compound & case & method & remark & result \\
\hline
V_O with added F near the a-SiO$_2$/a-InGaZnO$_4$ interface (model 2) & 0.4 Å into the amorphous SiO2 from interface 1 & r2SCAN & one site in one model; one charge is only metastable; includes a wider rearrangement of the stack; the same calculation in HSE06 missed its lab check & transition level above valence band of amorphous InGaZnO4 (+1/0) 3.73 eV; transition level above valence band of amorphous InGaZnO4 (+1/-1) 2.72 eV \\
H_i point defect near the interface of a-Al$_2$O$_3$ on a-InGaZnO$_4$ & 0.4 Å into the amorphous InGaZnO4 from interface 2, bonded to 1 O at charge +1, bonded to 1 In at charge -1 & HSE06 & one site in one model; one charge is only metastable; the glass itself may hold the carrier; its depth differs with its charge; this method missed its lab check & transition level above valence band of amorphous InGaZnO4 (+1/-1) 3.54 eV; transition level below conduction band of amorphous InGaZnO4 (+1/-1) -0.92 eV; transition level above valence band of amorphous Al2O3 (+1/-1) 3.41 eV; transition level below conduction band of amorphous Al2O3 (+1/-1) 2.02 eV \\